Simulation summary

Calculations on Fd-3m LaRu2(111) on C2/m Ga4GeO8(20-1) with r²SCAN+rVV10 with HSE06 band edges (remark: this method failed a lab check: a barrier's change between two metals on one substrate) yield an n-type Schottky barrier height of 0.265 eV and a p-type Schottky barrier height of 3.98 eV.